Calculations on a C atom (in C7H6O; bonded to 3 C) of reacted benzaldehyde (turned into C8H9O (with CH3 from the slab, on Si)) on CH3-functionalized a-SiO2 with 4.1 Si-CH3 sites per nm² (areal coverage of 0.69 per square nanometer) with r2SCAN on r2SCAN+rVV10 geometries (remark: one small patch, and a learned potential made the glass; other products may be lower) yield a C Bader charge (ground state) of -0.08 e, a QTAIM charge of C in the presence of the core hole, including the hole's charge of -1.22 e and a Bader electrons gained by the adsorbate upon core-hole creation (overestimates the charge transfer) of 0.18.